* Zr3La4O12 (P-1, #2): r2SCAN average net Bader charge per La atom 2.15 e, average net Bader charge per Zr atom 2.64 e, average net Bader charge per O atom -1.38 e
* Cd3NaRbS4 (Cm, #8): r2SCAN+rVV10 CBM effective mass 0.25 m_0